[DFT-r2SCAN] Mo-doped cubic SrTiO3 (Pm-3m) with 3.7% of the Ti sites substituted (6.2×10²⁰ cm⁻³), periodic array of neutral dopants, at the undoped r2SCAN lattice, site symmetry 4/mmm, no spin-orbit coupling (remark: not checked against measurements; another form is close in energy, and other methods may prefer it; its carriers are neither clearly free nor bound): theoretical mean energy of the majority-spin Mo d level in the gap above the valence band edge = 2.06 eV, theoretical lower band edge of the majority-channel Mo d gap level with respect to the VBM = 1.83 eV, theoretical top of the majority-spin Mo d level in the gap above the valence band edge = 2.45 eV, filling of the majority-spin Mo d level in the gap = 71 %, Mo site-projected fraction of the majority-channel Mo d-like gap level = 51 %